According to PET-OMAD-S (machine-learned potential), Sn2GePb5 in Cmm2 (+3% biaxial strain in the (001) plane, other dimensions held) (remark: without LO-TO splitting) has a highest phonon wavenumber at q = 0 (without LO–TO splitting) of 167 cm^-1.